At the r2SCAN level, Ni2 Rh1 Sr1 (R3m, rhombohedral) shows an electric field gradient V_zz at Sr of -9.85 ×10²¹ V/m², a η of the EFG at Sr of 0.00, an unsigned quadrupole coupling constant (QCC) of Sr of 72.7 MHz, a frequency of the uppermost Sr NQR line of 12.1 MHz, an electric field gradient V_zz at Rh of 4.71 ×10²¹ V/m² and a η of the EFG at Rh of 0.00.
According to r2SCAN, Zr2NiIr (P21/m) has an electric field gradient V_zz at Ni of 3.06 ×10²¹ V/m², a η of the EFG at Ni of 0.67, an unsigned quadrupole coupling constant (QCC) of Ni of 12.0 MHz and a frequency of the uppermost Ni NQR line of 6.43 MHz.
At the r2SCAN level, Na4Al3Ta(PO4)6 (P1) shows an electric field gradient V_zz at Ta of 3.65 ×10²¹ V/m², a η of the EFG at Ta of 0.65, an unsigned quadrupole coupling constant (QCC) of Ta of 280 MHz and a frequency of the uppermost Ta NQR line of 57.3 MHz.
At the r2SCAN level, Au7In2Ge2 (C2/m) shows an electric field gradient V_zz at In of -6.01 ×10²¹ V/m², a η of the EFG at In of 0.11, an unsigned quadrupole coupling constant (QCC) of In of 112 MHz, a frequency of the uppermost In NQR line of 18.7 MHz, an electric field gradient V_zz at Ge of -8.10 ×10²¹ V/m² and a η of the EFG at Ge of 0.22.
At the r2SCAN level, La2Rh3PdIn2 (P3m1) shows an electric field gradient V_zz at Pd of 2.25 ×10²¹ V/m², a η of the EFG at Pd of 0.00, an unsigned quadrupole coupling constant (QCC) of Pd of 36.0 MHz and a frequency of the uppermost Pd NQR line of 10.8 MHz.
At the r2SCAN level, Ga1 Sn2 (R-3m, rhombohedral) shows an electric field gradient V_zz at Ga of -6.83 ×10²¹ V/m², a η of the EFG at Ga of 0.02, an unsigned quadrupole coupling constant (QCC) of Ga of 28.3 MHz, a frequency of the uppermost Ga NQR line of 14.1 MHz, an electric field gradient V_zz at Sn of -7.83 ×10²¹ V/m² and a η of the EFG at Sn of 0.02.
According to r2SCAN+rVV10, Gd1 I6 K2 Tl1 (C2, monoclinic) has an electric field gradient V_zz at Tl of 3.57 ×10²¹ V/m², a η of the EFG at Tl of 0.53, an electric field gradient V_zz at Gd of 0.94 ×10²¹ V/m², a η of the EFG at Gd of 0.39, an unsigned quadrupole coupling constant (QCC) of Gd of 28.8 MHz and a frequency of the uppermost Gd NQR line of 14.7 MHz.
According to r2SCAN, As4 Ba1 Cu6 (I4/mmm, tetragonal) has an electric field gradient V_zz at Ba of -2.64 ×10²¹ V/m², a η of the EFG at Ba of 0.00, an unsigned quadrupole coupling constant (QCC) of Ba of 15.1 MHz and a frequency of the uppermost Ba NQR line of 7.54 MHz.
According to r2SCAN+U+rVV10, Br12 Mn5 Pb1 (C2/m, monoclinic) has an electric field gradient V_zz at Pb of 5.25 ×10²¹ V/m² and a η of the EFG at Pb of 0.01.
At the r2SCAN+U level, barium nickel tungstate (Ba2NiWO6) (Fm-3m, cubic) shows an electric field gradient V_zz at Ba of 0.00 ×10²¹ V/m², an electric field gradient V_zz at Ni of 0.005 ×10²¹ V/m², a η of the EFG at Ni of 0.00, an unsigned quadrupole coupling constant (QCC) of Ni of 0.021 MHz, a frequency of the uppermost Ni NQR line of 0.011 MHz and an electric field gradient V_zz at W of -0.087 ×10²¹ V/m².
According to r2SCAN, Ni1 V1 Zr1 (Imma, orthorhombic) has an electric field gradient V_zz at Zr of -3.40 ×10²¹ V/m², a η of the EFG at Zr of 0.79, an unsigned quadrupole coupling constant (QCC) of Zr of 14.5 MHz, a frequency of the uppermost Zr NQR line of 3.97 MHz, an electric field gradient V_zz at V of 2.20 ×10²¹ V/m² and a η of the EFG at V of 0.97.
At the r2SCAN+rVV10 level, La1 O1 Se2 Sn1 (P4/nmm, tetragonal) shows an electric field gradient V_zz at La of 8.25 ×10²¹ V/m², a η of the EFG at La of 0.00, an unsigned quadrupole coupling constant (QCC) of La of 41.1 MHz, a frequency of the uppermost La NQR line of 8.80 MHz, an electric field gradient V_zz at Sn of -15.0 ×10²¹ V/m² and a η of the EFG at Sn of 0.00.